{"compound": "Al_Si substitutional impurity at the TiSi(111)∥Si(001) interface", "system": "1.12×10¹⁴ per cm²", "method": "DFT (r2SCAN)", "remark": "the reference site may not be converged; an idealized interface; this method failed its lab check", "ΔE_seg (bulk Si → interface) [eV]": -1.20, "segregation energy E_seg from the TiSi interior [eV]": -1.06, "transfer energy from bulk Si to bulk TiSi [eV]": -0.14}
{"compound": "tetragonal CZTSe(100) on rock-salt potassium iodide (100)", "method": "r2SCAN+rVV10", "work of separation per unit area [J m⁻²]": 0.16, "shortest film–substrate distance [Å]": 3.37, "interface dipole [eV]": 0.14}